{"formula": "Li2GeS3", "sg": "Cc", "xc": "DD-RSH-CAM with spin-orbit coupling", "computed smallest vertical gap relative to the band gap Eg, both from DD-RSH-CAM [eV]": 0.03}
{"formula": "Ca₂N₄SrW", "sg": "Pbca, No. 61", "xc": "DD-RSH-CAM with spin-orbit coupling", "computed smallest vertical gap relative to the band gap Eg, both from DD-RSH-CAM [eV]": 0.01}